Simulation summary

r²SCAN predicts that Sr$_{3}$Ga$_{2}$P$_{4}$ (C2/c) has a CBM effective mass of 0.54 m_0. r2SCAN+rVV10 predicts that BaRh$_{4}$Bi$_{12}$ (Im$\bar{3}$) has a calculated E$_{gap}$ with SO coupling of 0.00 eV. r2SCAN+rVV10 predicts that CsIn$_{2}$Bi$_{2}$ (I4/mmm) has a ΔE$_{f}$ of -0.34 eV per atom. r2SCAN+U predicts that AcUZrO$_{6}$ (P$\bar{3}$1c) has a cell volume per atom of 16.3 Å³ per atom. r2SCAN+rVV10 gives Ba$_{2}$Bi (Pnma) a calculated energy band gap of 0.00 eV. r²SCAN gives Li$_{17}$Ag$_{3}$Sn$_{6}$ (P31m) a R at λ = 450 nm of 45 %, a R at λ = 550 nm of 41 %, a R at λ = 633 nm of 43 % and a R at λ = 650 nm of 42 %. r²SCAN gives CaPtZn (P$\bar{6}$2m) a shortest Pt–Zn distance of 2.66 Å and a shortest Ca–Pt distance of 2.92 Å. r²SCAN predicts that Na$_{3}$NpS$_{4}$ (P2/c) has a calculated smallest direct band-gap energy E$_{g}$,dir of 0.70 eV and a calculated E$_{gap}$ with SO coupling of 0.56 eV. r²SCAN gives LaFeAl$_{11}$ (C2/m) an elastic shear modulus of 48.6 GPa, a modulus of elasticity of 123 GPa, a Poisson's ratio of 0.26, a density ρ of 3.71 g/cm³, a K of 85.4 GPa and a universal elastic anisotropy index of 0.42. r²SCAN gives Ce$_{2}$Co$_{5}$B$_{2}$ (P6$_{3}$/mmc) a magnetic moment per atom of 0.00 μB/atom. r²SCAN predicts that ZrTiCN (R3m) has a bulk modulus B$_{0}$ of 256 GPa. r2SCAN+rVV10 gives BaGeSe$_{2}$ (C2/c) a shortest Ge–Se distance of 2.53 Å and a shortest Ba–Se distance of 3.23 Å. r2SCAN shifted to the HSE06 gap gives BaMg$_{2}$P$_{2}$ (I4/mmm) a calculated onset energy in excess of the band gap E$_{g}$ of 0.82 eV, a lowest photon energy with direct absorption coefficient α$_{dir}$ ≥ 10 μm⁻¹ of 2.81 eV, a direct contribution to the absorption coefficient at 589 nm of 0.57 per μm and a photovoltaic efficiency limit of a 0.5 μm film from direct optical transitions of 11.2 %. r²SCAN predicts that TaVAl (Imma) has a magnitude of the V quadrupole coupling constant of 2.02 MHz, a highest nuclear quadrupole resonance frequency of vanadium of 0.429 MHz, an electric field gradient V$_{zz}$ at Al of -2.77 ×10²¹ V/m², an aluminum electric field gradient (EFG) asymmetry parameter of 0.91, a magnitude of the Al quadrupole coupling constant of 9.83 MHz and a highest nuclear quadrupole resonance frequency of aluminum of 2.64 MHz. r2SCAN+rVV10 predicts that C$_{8}$H$_{12}$Li$_{2}$N$_{2}$O$_{13}$ (P2$_{1}$/m) has a C$_{46}$ of 14.9 GPa. r2SCAN shifted to the HSE06 gap predicts that Na3PuO4 (Cmmm) has a long-wavelength index of refraction of 1.84, an electronic dielectric constant of 3.39, a RI at 589 nm of 1.88, a double refraction at long wavelengths of 0.249, a Δn(589 nm) of 0.268 and an Abbe number V$_{d}$ of 29.